Task: estimate the HSEsol result for SnAlPO6 (P312).
Answer: formation energy -2.33 eV per atom

Q: What does r²SCAN give for Tm10AsS11 (C2/m)?
A: The formation energy is -2.27 eV per atom.